DFT results

When a free-standing (010) slab of antipolar orthorhombic (Pbca) HfO2 with 6 cation layers (orientation given for a 10.0 × 5.2 × 5.0 Å bulk cell, each surface carrying 2 adsorbed H2O per 50 Å²) is calculated with one-shot HSE06 on r²SCAN+rVV10 orbitals and geometries (remark: the same calculation in r2SCAN+rVV10 missed its lab check), the surface energy (mean of both faces, relative to the crystal and free H2O at 0 K) is 0.42 J m-2 and the binding energy per adsorbed H2O relative to the pristine film (negative for favorable binding) is -2.102 eV.
We ran LDA on r²SCAN+rVV10 geometries on a free-standing (-111) slab of monoclinic (P21/c) Hf0.5Zr0.5O2 with 4 cation layers (layered order with Hf and Zr each on every other plane, no surface passivation) (remark: not checked against measurements) and found that its surface energy (mean of both faces) is 1.34 J m-2, its energy above the bulk monoclinic (P21/c) polymorph is 460.3 meV per cation and its vacuum-level difference ΔE_vac between the two sides (absolute value) is 0.01 eV.
When a free-standing (100) slab of monoclinic (P21/c) ZrO2 with 6 cation layers (NH groups replacing surface oxygen one for one, 2 per 28 Å² on each face) is calculated with PBEsol on r²SCAN+rVV10 geometries (remark: not checked against measurements), the surface energy (mean of both faces, relative to the crystal and free NH3 and H2O at 0 K) is 2.51 J m-2, the energy with respect to the bulk monoclinic (P21/c) phase and isolated NH3 and H2O molecules at 0 K is 722.0 meV per cation and the reaction energy relative to the bare film per O replaced by NH, with NH3 consumed and H2O released (negative if favorable) is 0.786 eV.